Simulation summary

DFT (PBEsol) run on Cs₄HgC₁₆ (P3̄m1, no. 164), wavelength: 633, thickness: 10 finished: red–green coordinate a* = 34, yellowness (b*) = 32, CIE 1976 a,b chroma = 47, total solar absorptance of a smooth, flat surface = 56 %, daylight transmittance at a film thickness of 10 nm = 88 %, energy width of the hyperbolic regime = 0.00 eV
r2SCAN, of the electrons alone, at long wavelengths run on BaSi2B2O8 (P321) finished: refractive index = 1.630, birefringence = 0.020 [measured: BaSi2B2O8 (Pnma): refractive index = 1.656 (at 589 nm, greatest principal value)]
G0W0@r2SCAN run on ThMgH₆ (R3̄m, no. 166), start: r²SCAN finished: smallest direct quasiparticle gap from G0W0 on top of r2SCAN = 4.07 eV, energy of the minimum direct gap above Eg in r²SCAN-based G₀W₀ = 0.33 eV
DFT (PBEsol) run on BaPd₂Al₂ (I4/mmm, no. 139) finished: mass density = 6.24 g/cm³, electronic density of states at the Fermi level N(EF) = 0.59 per eV per atom
isotropic Eliashberg theory in PBEsol run on CaRh₆Si₃B (P6̄m2, no. 187) finished: superconducting critical temperature Tc from the isotropic Eliashberg equations = 0.0 K
r2SCAN+rVV10 run on NaBaAs (F4̄3m, no. 216) finished: computed EP at the smallest direct gap = 0.27 eV
DFT (r2SCAN) run on Li₃VO₃ (R3m, no. 160) finished: ΔEf = -2.20 eV/atom
DFT (r2SCAN) run on BiO₂ (P4₂/mnm, no. 136) finished: total magnetic moment per atom = 0.00 μ_B/atom